C4Si (R3m), +2.4% uniaxial strain along [0001]
functional: GFN1-xTB (tight binding)
theoretical band gap: 2.55 eV

PtRh3Al4 (Im-3m), on the lattice of PtNi3Al4
functional: WC
theoretical band gap: 0.00 eV

Nb2Sn3Se10 (C2/m)
functional: rev-vdW-DF2
volume: 25.4 Å³ per atom

Ti2Si3C5 (I-4m2)
functional: HSE06
theoretical band gap: 1.05 eV

MnCu4ZnAlGa (P4/mmm)
functional: PBEsol
remark: without LO-TO splitting
highest zone-center phonon: 303 cm⁻¹

Ca3CrO6 (R3)
functional: r2SCAN
volume: 12.6 Å³ per atom

FeNbGe2 (Pmmn), spins parallel
functional: r2SCAN
magnetic moment: 0.73 μB per atom

Gd3Pt2AuIn3 (P-62m)
functional: SevenNet-l3i5 (machine-learned potential)
formation energy: -0.93 eV per atom

TaNb2MoC4 (Cm), +5.4% shear strain between [100] and [010]
functional: HSE06
density of states within about 0.2 eV of the Fermi level: 0.196 states/eV per atom
energy relative to the unstrained cell: 27.12 meV/atom
shear stress: 14.71 GPa

ZnSn2O5 (C2/c)
functional: PBEsol
theoretical band gap: 1.13 eV

LaB6 (Pm-3m), on the lattice of CaB6
functional: PBEsol
bulk modulus: 182 GPa
lab value: unstrained LaB6 (CaB6 type, Pm-3m): bulk modulus 164 GPa

Ba2MnGa2O6 (R-3m), at 5 GPa
functional: SCAN
largest spin moment on one atom: 2.834 μB

Rb2SrZn2S4 (C2/m)
functional: revM11
theoretical band gap: 8.05 eV

alpha-WB
functional: r2SCAN
formation energy: -0.37 eV per atom
lab value: formation enthalpy -66.1 kJ/mol, or -0.343 eV/atom (tetragonal, 298 K)

NaLaZr2O6 (R3), -1.5% uniaxial strain along [1-100]
functional: HSE06
theoretical smallest direct gap: 5.658 eV
energy relative to the unstrained cell: 2.094 meV/atom
uniaxial stress, positive in tension: -3.160 GPa

Ag2B2S3Se (P1), P1 order with 42% unlike pairs
functional: PET-OMat-S+D3(BJ) (machine-learned potential)
shear modulus (Hill average): 25.99 GPa
Young's modulus (Hill average): 70.99 GPa
highest zone-centre vibration of the computed cell: 690.5 cm⁻¹
energy relative to the C2 order with 46% unlike pairs: 4.140 meV/atom
Poisson's ratio (Hill average): 0.366
longitudinal speed of sound in a polycrystal: 4.841 km/s

CuInSbSe4 (Imma)
functional: HSE06
formation energy: -0.35 eV per atom

Si3NbC2N2 (R3m)
functional: PBEsol
formation energy: -0.19 eV per atom

Nb2MoWS6Se2 (P1), -3% biaxial strain in the (001) plane, other dimensions held
functional: LDA
remark: doubtful: the cells may differ in a second way, such as a distortion that only some of them made, so their differences needn't come from the stated change
density of states within about 0.4 eV of the Fermi level: 0.501 states/eV per atom

YFeIn (C2/m), at 6 GPa
functional: r2SCAN
magnetic moment: 0.36 μB per atom

Au2ZnGa3 (P-4m2)
functional: r2SCAN
remark: doubtful
energy relative to the Pn-3m order: 1.746 meV/atom

Mo2FePt9 (P4/mmm), on the lattice of Cr2FePt9
functional: r2SCAN
mean distance to the nearest neighbour: 2.739 Å
mean distance from the Mo site to its 12 nearest neighbours: 2.758 Å

C10H24Cu2N4O8 (P-1), at 2 GPa
functional: rev-vdW-DF2+U
remark: not the ground state; doubtful
hole mass (harmonic mean over directions): 2.466 m_e

TeI4 (I41/amd), -1.2% biaxial strain in the (001) plane
functional: HSE06+D3
remark: doubtful: the step to a band edge, which was taken from another method's bands, may not hold here
theoretical band gap: 2.45 eV